First-principles data

Calculations on SrMg4SO4 (C2/m) with r²SCAN yield a crystallographic density D$_x$ of 3.595 g/cm^3, an average nearest-neighbour interatomic distance of 2.133 Å, an a of 11.30 Å, a lattice parameter b of 3.229 Å, a lattice parameter c of 7.839 Å and an interaxial angle β in the conventional cell of 114.9 deg.

Calculations on ScV2Al4 (I4/mmm) with r²SCAN yield a crystallographic density D$_x$ of 3.810 g/cm^3, an average nearest-neighbour interatomic distance of 2.625 Å, an a of 6.585 Å, a lattice parameter c of 5.122 Å and an average distance from the V site to its 10 nearest neighbors of 2.672 Å.

With r²SCAN, we obtain for hexagonal V$_3$Cu$_4$ (P6/mmm) a crystallographic density D$_x$ of 7.672 g/cm^3, an average nearest-neighbour interatomic distance of 2.396 Å, an a of 4.607 Å, a lattice parameter c of 4.793 Å and a mean radius of the first coordination shell around the copper site of 2.747 Å.

Calculations on tetragonal Ta$_5$Mn (P4/mmm) with r²SCAN yield a crystallographic density D$_x$ of 15.84 g/cm^3, an average nearest-neighbour interatomic distance of 2.760 Å, an a of 3.180 Å, a lattice parameter c of 9.950 Å and an average distance from the Mn site to its 8 nearest neighbors of 2.695 Å.

With r²SCAN, we obtain for monoclinic gallium orthotantalate (GaTaO$_4$) (C2/m) a crystallographic density D$_x$ of 7.008 g/cm^3, an average nearest-neighbour interatomic distance of 1.888 Å, an a of 12.49 Å, a lattice parameter b of 3.803 Å, a lattice parameter c of 6.598 Å and an interaxial angle β in the conventional cell of 107.9 deg.

With r²SCAN, we obtain for rhombohedral Sr$_3$Be$_3$Sb$_2$AsH$_3$ (R3) a crystallographic density D$_x$ of 4.638 g/cm^3, an average nearest-neighbour interatomic distance of 1.955 Å, an a of 7.203 Å, a lattice parameter c of 14.62 Å, a mean separation ⟨d⟩ between arsenic and its 3 closest neighbors of 2.331 Å and a mean separation ⟨d⟩ between antimony and its 3 closest neighbors of 2.539 Å.

With r²SCAN, we obtain for cubic MnFe$_7$ (Fm-3m) a crystallographic density D$_x$ of 7.425 g/cm^3.

Calculations on rhombohedral InAl$_6$P$_6$As (R3m) with HSE yield a crystallographic density D$_x$ of 2.959 g/cm^3, an average nearest-neighbour interatomic distance of 2.385 Å, an a of 3.934 Å, a lattice parameter c of 67.54 Å and an average distance from the In site to its 4 nearest neighbors of 2.497 Å.

With GGA-PBEsol, we obtain for trigonal ordered Zr$_{0.5}$Ti$_{0.5}$ (P-3m1) (superlattice with a 4 + 4 repeat) a crystallographic density D$_x$ of 5.903 g/cm^3, an average nearest-neighbour interatomic distance of 2.917 Å, an a of 3.038 Å, a lattice parameter c of 19.59 Å, a mean separation ⟨d⟩ between titanium and its 12 closest neighbors of 2.952 Å and a mean separation ⟨d⟩ between zirconium and its 12 closest neighbors of 3.100 Å.

With HSE, we obtain for NaAlBiH (P63mc) a crystallographic density D$_x$ of 4.566 g/cm^3, an average nearest-neighbour interatomic distance of 2.170 Å, an a of 4.397 Å, a lattice parameter c of 11.29 Å and an average distance from the Bi site to its 3 nearest neighbors of 2.742 Å.

With r²SCAN, we obtain for rhombohedral InGa$_5$AlP$_7$ (R3m) a crystallographic density D$_x$ of 3.986 g/cm^3, an average nearest-neighbour interatomic distance of 2.370 Å, an a of 3.902 Å, a lattice parameter c of 67.04 Å and an average distance from the P site to its 4 nearest neighbors of 2.392 Å.

With r²SCAN, we obtain for orthorhombic CaAg$_3$Zn$_2$ (Cmmm) a crystallographic density D$_x$ of 7.159 g/cm^3, an average nearest-neighbour interatomic distance of 2.749 Å, an a of 5.260 Å, a lattice parameter b of 9.617 Å, a lattice parameter c of 4.535 Å and an average distance from the Zn site to its 8 nearest neighbors of 2.696 Å.

With r²SCAN, we obtain for tetragonal VCuAs (P4/nmm) a crystallographic density D$_x$ of 7.394 g/cm^3, an average nearest-neighbour interatomic distance of 2.494 Å, an a of 3.707 Å, a lattice parameter c of 6.189 Å and an average distance from the Cu site to its 9 nearest neighbors of 2.639 Å.

Calculations on LaCd3Al2 (P6/mmm) with r²SCAN yield a crystallographic density D$_x$ of 6.478 g/cm^3, an average nearest-neighbour interatomic distance of 2.918 Å, an a of 5.914 Å, a lattice parameter c of 4.486 Å and an average distance from the Cd site to its 8 nearest neighbors of 2.888 Å.

Calculations on monoclinic lutetium sesquisulfide (Lu$_2$S$_3$) (P2$_1$/m) with HSE yield a crystallographic density D$_x$ of 5.983 g/cm^3, an average nearest-neighbour interatomic distance of 2.612 Å, an a of 6.751 Å, a lattice parameter b of 3.905 Å, a lattice parameter c of 9.557 Å and an interaxial angle β in the conventional cell of 100.6 deg. Experimentally, Lu2S3 (corundum, R-3c) has a density of 6.26 g/cm³.

Calculations on GaAl2N2P (I-4m2) with r²SCAN yield a crystallographic density D$_x$ of 3.719 g/cm^3, an average nearest-neighbour interatomic distance of 2.019 Å, an a of 3.387 Å, a lattice parameter c of 14.22 Å and an average distance from the P site to its 4 nearest neighbors of 2.268 Å.

Calculations on rhombohedral In$_4$PNSb$_2$ (R3m) with r²SCAN yield a crystallographic density D$_x$ of 5.663 g/cm^3, an average nearest-neighbour interatomic distance of 2.518 Å, an a of 4.232 Å, a lattice parameter c of 42.42 Å and an average distance from the N site to its 4 nearest neighbors of 2.401 Å.

Calculations on orthorhombic ordered In$_{0.4}$Al$_{0.4}$Ga$_{0.2}$Sb$_{0.8}$As$_{0.2}$ (Imm2) with r²SCAN yield a crystallographic density D$_x$ of 5.033 g/cm^3, an average nearest-neighbour interatomic distance of 2.641 Å, an a of 4.400 Å, a lattice parameter b of 22.03 Å, a lattice parameter c of 6.232 Å and an average distance from the Sb site to its 4 nearest neighbors of 2.723 Å.

Calculations on beta-beryllium monoxide with r²SCAN yield a crystallographic density D$_x$ of 2.908 g/cm^3, an average nearest-neighbour interatomic distance of 1.614 Å, an a of 4.612 Å, a lattice parameter c of 2.686 Å and a shortest Be nearest-neighbor distance of 1.614 Å. Experimentally, it has a density of 2.69 g/cm³ (beta, tetragonal) and a = 4.75, c = 2.74 Å (β).

With r²SCAN, we obtain for cubic Sr$_2$ScPO$_6$ (Fm-3m) a crystallographic density D$_x$ of 5.202 g/cm^3, an average nearest-neighbour interatomic distance of 1.959 Å, an a of 7.625 Å and an average distance from the P site to its 6 nearest neighbors of 1.730 Å.

Calculations on NaCl-type indium monophosphide (+1% biaxial strain parallel to (110)) with r²SCAN yield a crystallographic density D$_x$ of 5.760 g/cm^3, an average nearest-neighbour interatomic distance of 2.752 Å, a distance from phosphorus to the closest atom in its first coordination shell of 2.752 Å, a maximum first-shell P–neighbour separation r$_{max}$ of 2.775 Å and a lattice strain Δd/d$_0$ of the (110) planes of -0.694 %. In experiments on unstrained InP (F-43m), the density is 4.787 g/cm³ (300 K).

Calculations on tetragonal ordered CsNa$_{0.5}$Li$_{0.5}$S (P-4m2) with GGA-PBEsol yield a crystallographic density D$_x$ of 3.628 g/cm^3, an average nearest-neighbour interatomic distance of 2.972 Å, an a of 4.623 Å, a lattice parameter c of 7.709 Å and an average distance from the Cs site to its 9 nearest neighbors of 3.530 Å.

Calculations on monoclinic ordered Ba$_{1.5}$Sr$_{0.5}$Ag$_2$S$_3$ (Cm) with HSE yield a crystallographic density D$_x$ of 5.279 g/cm^3, an average nearest-neighbour interatomic distance of 2.758 Å, an a of 15.76 Å, a lattice parameter b of 4.239 Å, a lattice parameter c of 12.52 Å and an interaxial angle β in the conventional cell of 122.4 deg.

With r²SCAN, we obtain for rhombohedral Cu$_2$InN (R-3m) a crystallographic density D$_x$ of 7.869 g/cm^3, an average nearest-neighbour interatomic distance of 2.253 Å, an a of 3.155 Å, a lattice parameter c of 18.80 Å and an average distance from the Cu site to its 3 nearest neighbors of 2.059 Å.

Calculations on monoclinic ordered FeAl$_{0.5}$Ga$_{1.5}$ (C2) with r²SCAN yield a crystallographic density D$_x$ of 7.140 g/cm^3, an average nearest-neighbour interatomic distance of 2.540 Å, an a of 4.654 Å, a lattice parameter b of 8.112 Å, a lattice parameter c of 4.734 Å and an interaxial angle β in the conventional cell of 115.1 deg.

With GGA-PBEsol, we obtain for orthorhombic Tb$_2$Mn$_3$CoSi$_4$ (C222) a crystallographic density D$_x$ of 7.334 g/cm^3, an average nearest-neighbour interatomic distance of 2.434 Å, an a of 5.465 Å, a lattice parameter b of 9.923 Å, a lattice parameter c of 5.461 Å and a mean separation ⟨d⟩ between manganese and its 4 closest neighbors of 2.308 Å.

Calculations on orthorhombic PdAl (Pmmn) with GGA-PBEsol yield a crystallographic density D$_x$ of 7.588 g/cm^3, an average nearest-neighbour interatomic distance of 2.552 Å, an a of 2.989 Å, a lattice parameter b of 3.662 Å, a lattice parameter c of 5.335 Å and an average distance from the Pd site to its 12 nearest neighbors of 2.771 Å. Experimentally, PdAl (rhombohedral, R-3) has a density of 7.75 g/cm³ (298 K, X-ray density, X-ray diffraction).

Calculations on cubic Pt$_2$CuAl (Fm-3m) with r²SCAN yield a crystallographic density D$_x$ of 14.51 g/cm^3, an average nearest-neighbour interatomic distance of 2.614 Å, an a of 6.038 Å and a shortest Pt nearest-neighbor distance of 2.614 Å.

With r²SCAN, we obtain for rhombohedral BaPdAlGa (R3m) a crystallographic density D$_x$ of 5.559 g/cm^3, an average nearest-neighbour interatomic distance of 2.764 Å, an a of 4.410 Å, a lattice parameter c of 18.11 Å and an average distance from the Al site to its 6 nearest neighbors of 2.677 Å.

With r²SCAN, we obtain for orthorhombic Hf$_2$TiRu$_3$Fe$_3$Si$_3$ (Imm2) a crystallographic density D$_x$ of 10.06 g/cm^3, an average nearest-neighbour interatomic distance of 2.541 Å, an a of 4.208 Å, a lattice parameter b of 12.63 Å, a lattice parameter c of 5.961 Å and a mean radius of the first coordination shell around the silicon site of 2.713 Å.

With GGA-PBEsol, we obtain for tetragonal BaAl$_2$Ga$_2$ (I4/mmm) a crystallographic density D$_x$ of 5.043 g/cm^3, an average nearest-neighbour interatomic distance of 2.786 Å, an a of 4.444 Å, a lattice parameter c of 11.03 Å and an average distance from the Ga site to its 4 nearest neighbors of 2.643 Å.

With r²SCAN, we obtain for hexagonal Ti$_4$GaGe (P-6m2) a crystallographic density D$_x$ of 5.866 g/cm^3, an average nearest-neighbour interatomic distance of 2.623 Å, an a of 4.491 Å, a lattice parameter c of 5.409 Å and an average distance from the Ge site to its 11 nearest neighbors of 2.792 Å.